Calculated properties

MS-B86bl run on Au5MgPd2 [Pbam] finished: density of states within about 0.4 eV of the Fermi level = 0.290 states/eV per atom
DFT (LDA) run on S8SnTaV2 [P2/m] finished: density of states within about 0.4 eV of the Fermi level = 0.594 states/eV per atom, spin polarisation near the Fermi level = 47.66 %, largest spin moment on one atom = 1.331 μB
DFT-HSE06 run on A15 CoV3, Ru_{V}, substituted fraction x = 1/24 finished: density of states within about 0.4 eV of the Fermi level = 0.581 states/eV per atom
HISS run on AsCa2Rh3 [R-3m], neutral V_{Ca}, 24-atom simulation cell finished: density of states within about 0.4 eV of the Fermi level = 0.355 states/eV per atom
DFT-PBEsol run on BPd2 [Pnnm], Cu_{Pd}, substituted fraction x = 1/16 finished: density of states within about 0.4 eV of the Fermi level = 0.262 states/eV per atom
DFT-r2SCAN run on CaPd3Sb4Sr2 [C222], In_{Pd} (8-fold site), substituted fraction x = 1/9 finished: density of states within about 0.4 eV of the Fermi level = 0.360 states/eV per atom
r²SCAN-L run on GeSi3VW [Amm2], Hf_{W}, substituted fraction x = 1/6 finished: density of states within about 0.4 eV of the Fermi level = 0.321 states/eV per atom
GAM run on PtPu [Cmcm], neutral V_{Pu}, 24-atom simulation cell finished: density of states within about 0.4 eV of the Fermi level = 2.961 states/eV per atom, spin polarisation near the Fermi level = 93.83 %, net spin moment of the cell = 62.95 μB, largest spin moment on one atom = 5.505 μB
DFT-PBEsol run on AlCu3Ti2 [P6_3/mmc], neutral Al_{Ti}, 36-atom simulation cell finished: density of states within about 0.4 eV of the Fermi level = 0.857 states/eV per atom, spin polarisation near the Fermi level = 16.01 %, net spin moment of the cell = 12.67 μB, largest spin moment on one atom = 0.975 μB
DFT-r2SCAN run on Ag2InLa5 [I4/mcm], neutral Ag_{La} (14-fold site), 32-atom simulation cell finished: density of states within about 0.4 eV of the Fermi level = 1.157 states/eV per atom
DFT-r2SCAN run on gersdorffite-P213 (AsNiS), neutral Ni_{As}, 24-atom simulation cell finished: density of states within about 0.4 eV of the Fermi level = 0.421 states/eV per atom, spin polarisation near the Fermi level = -24.97 %, net spin moment of the cell = 5.904 μB, largest spin moment on one atom = 1.118 μB
DFT-HSE06 run on Ga4AlPSb4 [R3m], Si substituting for Ga (site 3 of 4), 1 in 12 finished: density of states within about 0.4 eV of the Fermi level = 0.165 states/eV per atom
optB86b-vdW run on AgGe2PdSr [I-4m2] finished: density of states within about 0.4 eV of the Fermi level = 0.451 states/eV per atom
rev-vdW-DF2 run on HfZr2Tl6Ga3 [Fmmm] finished: density of states within about 0.4 eV of the Fermi level = 0.379 states/eV per atom
DFT-PBEsol run on CCrN5Nb5 [Pm], Ti_{Nb} (site 2 of 5), substituted fraction x = 1/10 (remark: not the ground state) finished: density of states within about 0.4 eV of the Fermi level = 0.445 states/eV per atom, spin polarisation near the Fermi level = 7.82 %, net spin moment of the cell = 5.367 μB, largest spin moment on one atom = 2.401 μB
rMS-RPBEl run on Ge2Sn [Cm], Sb_{Ge} (site 6 of 8), substituted fraction x = 1/24 finished: density of states within about 0.4 eV of the Fermi level = 0.189 states/eV per atom